DFT results

AuAgCl6 in P312 / SevenNet-0 (machine-learned potential) / energy of formation: -0.19 eV per atom
NiCu4S5 in I-4 / HSE06 / theoretical band gap: 0.00 eV
HfCdMg2 in P4/mmm, on the lattice of TiCdMg2 / HSE06 / bulk modulus: 90 GPa
NiMoCl$_{6}$ in R-3, rhombohedral / r²SCAN / shear modulus (Hill average): 28.32 GPa / Young's modulus (Hill average): 68.12 GPa / elastic constant C11: 66.43 GPa / elastic constant C12: 12.82 GPa / elastic constant C13: 25.63 GPa / elastic constant C33: 91.51 GPa
KScS$_{2}$ in P6$_{3}$/mmc, hexagonal / HSE06 / theoretical band gap: 2.83 eV
Ti$_{4}$Ge$_{2}$SnPb in P2/m, monoclinic / PBEsol / elastic Debye temperature: 259.3 K
CsSbH in C2/m, monoclinic / HSE06 / energy of formation: -0.28 eV per atom
BaLaMnO$_{4}$ in I4mm, tetragonal / PET-OMat-S (machine-learned potential) / bulk modulus: 97 GPa
PtCu$_{6}$ in Fmmm, orthorhombic / r²SCAN / energy of formation: 0.02 eV per atom
Rb$_{2}$LiCdF$_{6}$ in Fm-3m, cubic / r²SCAN / energy of formation: -2.59 eV per atom
RbBe$_{4}$As$_{3}$ in P4/mmm, tetragonal / LDA / bulk modulus: 53 GPa
Pb2SnHgSe4 in P2/m / r²SCAN / energy of formation: -0.45 eV per atom